{"compound": "amorphous HfO2 with 6.7 F atoms/nm²", "system": "surface Hf atom (bonded to 3 O and 3 F, and to N of the adsorbate; 2.7 Å below the adsorbate-free surface's top heavy atom) beside intact adsorbed HNMe2, coverage 0.84 × 10¹⁴ cm⁻²", "method": "HSE06 ΔSCF on r²SCAN+rVV10 geometries", "remark": "its lab check passed, but had no case like this; one small patch, and a learned potential made the glass; the surface is metastable, as it has a lower form; its calibration, in a metal, may not carry over; a bond of the surface opens; less sure for a transition metal in a compound", "E_B(Hf 4f7/2) (adsorbate-free surface E_vac = 0, calibrated to one experimental line) [eV]": 22.48}
{"compound": "fluorine-terminated (101) surface of α-cristobalite SiO2 with 4.9 F atoms/nm²", "system": "Hf atom (bonded to 4 N, and to F of the surface) of intact adsorbed Hf(NEtMe)4, coverage 0.61 × 10¹⁴ cm⁻²", "method": "PBEsol ΔSCF on r²SCAN+rVV10 geometries", "remark": "its lab check passed, but had no case like this; its calibration, in a metal, may not carry over; less sure for a transition metal in a compound", "E_B(Hf 4f7/2) (adsorbate-free surface E_vac = 0, calibrated to one experimental line) [eV]": 20.98}
{"compound": "adsorbate-free Ru (0001) facet", "system": "Hf atom (bonded to H, 6 C and 2 Cl, and to 3 Ru of the surface) of intact adsorbed HfCp2Cl2, coverage 0.99 × 10¹⁴ cm⁻²", "method": "PBEsol ΔSCF on r²SCAN+rVV10 geometries", "remark": "its lab check passed, but had no case like this; partly dissociated, with a bond stretched by over 18%; its calibration, in a metal, may not carry over; less sure for a transition metal in a compound", "Hf 4f7/2 binding energy (referenced to the Fermi level, calibrated to one measured line) [eV]": 15.32}
{"compound": "hydroxylated (0001)-oriented α-Al2O3 slab with 5.1 singly coordinated and 5.1 bridging OH groups per nm²", "system": "Hf atom (in C9H24HfN3; bonded to 3 N, and to O of the surface) of the adsorbed product of the step O-H* + Hf(NEtMe)4 → O-Hf(NEtMe)3* + HNEtMe, coverage 0.73 × 10¹⁴ cm⁻²", "method": "r²SCAN ΔSCF on r²SCAN+rVV10 geometries", "remark": "its lab check passed, but had no case like this; its calibration, in a metal, may not carry over; the product may have lower forms; less sure for a transition metal in a compound", "E_B(Hf 4f7/2) (adsorbate-free surface E_vac = 0, calibrated to one experimental line) [eV]": 19.94}
{"compound": "bare (100) face of diamond, reconstructed 2×1 with symmetric dimers", "system": "Hf atom (bonded to 4 Cl, and to C of the surface) of intact adsorbed HfCl4, coverage 0.99 × 10¹⁴ cm⁻²", "method": "r²SCAN ΔSCF on r²SCAN+rVV10 geometries", "remark": "its lab check passed, but had no case like this; a lower magnetic state wasn't used; its calibration, in a metal, may not carry over; less sure, as electrons probably drifted into a level that the hole pulls down; less sure for a transition metal in a compound", "E_B(Hf 4f7/2) (adsorbate-free surface E_vac = 0, calibrated to one experimental line) [eV]": 22.53}
{"compound": "Mo(110), with half a layer of O in threefold hollows (2×1)", "system": "Hf atom (bonded to 10 C and 2 Cl, and to O of the surface) of intact adsorbed HfCp2Cl2, coverage 0.89 per nm²", "method": "PBEsol ΔSCF on r²SCAN+rVV10 geometries", "remark": "its lab check passed, but had no case like this; its calibration, in a metal, may not carry over; less sure for a transition metal in a compound", "Hf 4f7/2 binding energy (referenced to the Fermi level, calibrated to one measured line) [eV]": 16.52}
{"compound": "Si3N4(0001) (β phase, NH2: 6.0 nm⁻², NH: 6.0 nm⁻²)", "system": "Hf atom (in a molecule with no bond to the surface; bonded to 4 N) of intact adsorbed Hf(NMe2)4, coverage 0.67 × 10¹⁴ cm⁻²", "method": "PBEsol ΔSCF on r²SCAN+rVV10 geometries", "remark": "its lab check passed, but had no case like this; its calibration, in a metal, may not carry over; less sure for a transition metal in a compound", "E_B(Hf 4f7/2) (adsorbate-free surface E_vac = 0, calibrated to one experimental line) [eV]": 19.30}
{"compound": "hydroxylated monoclinic ZrO2(-111), with 4.5 bridging OH per nm²", "system": "Hf atom (bonded to 4 F, and to 2 O of the surface) of intact adsorbed HfF4, coverage 0.75 per nm²", "method": "r²SCAN ΔSCF on r²SCAN+rVV10 geometries", "remark": "its lab check passed, but had no case like this; its calibration, in a metal, may not carry over; a bond of the surface opens; less sure for a transition metal in a compound", "E_B(Hf 4f7/2) (adsorbate-free surface E_vac = 0, calibrated to one experimental line) [eV]": 22.10}